Computed values

Within MS-PBEl, the (111) surface of MnSb₂ (Pa3̄) (thickness t = 11.2 Å) is found to have a vacuum work function of 4.43 eV.
Within HISS, the (100) surface of Sc₂In₃ (P4/m) (thickness t = 17.7 Å) is found to have a vacuum work function of 3.92 eV.